Computed values

| crystal | theory | density of states within about 0.2 eV of the Fermi energy [states/eV per atom] | spin polarisation in the vicinity of the Fermi level [%] | largest local magnetic moment (spin contribution) [μB] |
|---|---|---|---|---|
| Heusler NbCo2Sn | HISS | 0.191 | 92.08 | 1.661 |